Simulation summary

When Pb₃Fe₂O₈ in C2 is calculated with PBE+U, the atomic volume is 15.9 A^3/atom.

When w-aluminium nitride is calculated with r2SCAN0, the calculated direct gap Eg,dir is 6.562 eV. In experiments on it, the band gap is 6.2 eV (2H, direct).

When HfSi₄CGe₄ in R3m (under an applied pressure of 5 GPa) is calculated with r2SCAN meta-GGA, the atomic volume is 18.2 A^3/atom.

We ran DFT-LDA on a 2D slab of SnSeS (ε_biax = +0.75% in plane) and found that its elastic strain energy is 1.530 meV per atom and its mean in-plane stress (σxx + σyy)/2 (negative in compression) is 0.714 N/m.

We ran DFT (PBEsol) on α-Ta2C in P-3m1 (+2% biaxial strain in the (0001) plane) and found that its a-axis length is 3.160 Å, its cell length c is 4.869 Å, its density is 14.75 g cm⁻³, its mean NN distance is 2.199 Å, its shortest Ta–X distance (X in the first shell) is 2.199 Å and its longest Ta–X distance (X = first-shell neighbor) is 2.199 Å. As measured, unstrained Ta2C (P-3m1) has a density of 15.04 g/cm³ (X-ray). As measured, unstrained Ta2C (hexagonal, P-3m1) has a = 3.1, c = 4.93 Å.

We ran HSE06@PBE on α-NaOH in Cmcm (at 6 GPa) and found that its calculated direct gap Eg,dir is 5.614 eV.

We ran r2SCAN meta-GGA on Al₉VTa₂ in Fmmm (remark: doubtful: it includes the strain energy of another functional's geometry) and found that its formation enthalpy is -0.35 eV atom⁻¹.

When ordered Hf₀.₇₅Zr₀.₂₅O₂ in Amm2 (+1% [001] uniaxial strain) is calculated with HSE06@PBE, the calculated electronic band gap is 6.41 eV.